triclinic nickel(II) metavanadate, at 600 K by r2SCAN+U -> lattice thermal conductivity (κl) along [100] 3.3 W/m·K, κ_lat (b axis) 3.0 W/m·K, κ_lat (c axis) 3.4 W/m·K
Na2O10Te2U (#12), at 300 K by r2SCAN meta-GGA -> lattice contribution to the thermal conductivity 2.5 W/m·K, lattice thermal conductivity without isotope scattering 2.6 W/m·K, lattice thermal conductivity at a grain size of 100 nm 2.1 W/m·K, lattice thermal diffusivity 1.1 mm²/s, CV/V 2.27 MJ/(m³ K), anharmonic phonon line width in % of frequency (heat-capacity-weighted average) 3.7
europium stannate pyrochlore, at 600 K by r2SCAN meta-GGA -> lattice contribution to the thermal conductivity 3.9 W/m·K, lattice thermal conductivity without isotope scattering 3.9 W/m·K, lattice thermal conductivity at a grain size of 100 nm 2.6 W/m·K, lattice thermal diffusivity 1.3 mm²/s, CV/V 2.94 MJ/(m³ K), anharmonic phonon line width in % of frequency (heat-capacity-weighted average) 4.2
calcium ferrite-type CaAl2O4 (Pnma), at 300 K by r2SCAN meta-GGA -> lattice contribution to the thermal conductivity 14 W/m·K, lattice thermal conductivity without isotope scattering 14 W/m·K, lattice thermal conductivity at a grain size of 100 nm 11 W/m·K, lattice thermal diffusivity 4.7 mm²/s, CV/V 3.05 MJ/(m³ K), anharmonic phonon line width in % of frequency (heat-capacity-weighted average) 1.0